We ran r2SCAN+rVV10 with PBEsol's Born charges and ε∞ on Si-substituted perovskite BaTiO3 (1 Si on Ti sites per 8 formula units) (stress-free, space group Cm, pseudocubic axes a ≤ b ≤ c, single domain at 0 K and fixed strain) (remark: this method missed its lab check; functionals give different forms of the perovskite cell; functionals disagree over twofold along one direction; functionals disagree on how polar it is; the cell is polar, so this may be a frozen ferroelectric's response) and found that its intermediate principal static relative permittivity is 30.0 and its static dielectric constant κ along the highest-permittivity principal axis is 66.0.